When RbClO4Ne (No. 186) is calculated with DD-r2SCANH with spin-orbit coupling, the offset of the lowest direct gap above the band gap computed with DD-r²SCANH is 0.00 eV.